Simulation summary

tetragonal PTa (space group I41md), free-standing (001) slab, 0.57 nm thick,, thickness: 4 atomic layers, termination: asymmetric (Ta on top), adsorbate: N (ordered, top side only), coverage: 9 atoms/nm² | r2SCAN meta-GGA | vertical distance of nitrogen above the slab's uppermost atom 1.03 Å | d_min(N_ads–Ta) 1.96 Å